compound	space group	functional	result
CaRuIrP2	P3221	r²SCAN	interband ε2 (0.5 eV) 37; interband ε2 (0.75 eV) 25; interband ε2 (1 eV) 14; interband ε2 (1.25 eV) 11; interband ε2 (1.5 eV) 17; interband ε2 (2 eV) 17
In2Cu9Ca	R-3m, No. 166	r²SCAN	interband ε2 (3 eV) 9.3; interband ε2 (5 eV) 5.2
SnZrMg	P4/nmm, No. 129	r²SCAN	interband ε2 (0.5 eV) 35; interband ε2 (0.75 eV) 32; interband ε2 (1 eV) 28; interband ε2 (1.25 eV) 27; interband ε2 (1.5 eV) 23; interband ε2 (2 eV) 22
Pt6Ca2Ge	C2/m, No. 12	r²SCAN	interband ε2 (3 eV) 12; interband ε2 (5 eV) 6.1